compound  symmetry  method  result
TmTl3  Pm-3m  DFT (r2SCAN)  Tm 5d orbital occupancy per atom 2.1; occupied Tm 5d band centre relative to E<sub>F</sub> -2.27 eV; Tl 6s orbital occupancy per atom 1.3; occupied Tl 6s band centre relative to E<sub>F</sub> -6.31 eV; Tl 6p orbital occupancy per atom 1.8; occupied Tl 6p band centre relative to E<sub>F</sub> -3.04 eV
AuBa<sub>5</sub>P<sub>2</sub>O  Cmc2<sub>1</sub>  r2SCAN+rVV10  bulk modulus 32.1 GPa
CeKO<sub>2</sub>  R-3m  r2SCAN+U  pressure derivative of the band gap -47.0 meV/GPa; theoretical ∂E<sub>g</sub>/∂(ln V) 3.30 eV; theoretical volume deformation potential of the minimum direct band gap 3.30 eV; volume dependence of the magnetic moment, ∂ln m/∂ln V 0.09; bulk modulus 70.3 GPa
Sn<sub>2</sub>Sr<sub>5</sub>  C2/c  DFT (r2SCAN)  C46 1.5 GPa
Y5Pt2  C2/c  DFT (r2SCAN)  mean atomic volume 27.3 A^3/atom
Rh<sub>12</sub>Y<sub>2</sub>P<sub>7</sub>  P-3  DFT (r2SCAN)  L* (CIELAB colour) 76; CIELAB a* 0.00; b* value 0.00; C*<sub>ab</sub> 0.00
Pb<sub>2</sub>SeI<sub>2</sub>  R-3m  r2SCAN+rVV10  mean atomic volume 36.5 A^3/atom
Y2Pt2In  Cmmm  DFT (r2SCAN)  L* (CIELAB colour) 76; CIELAB a* 2; b* value 6; C*<sub>ab</sub> 6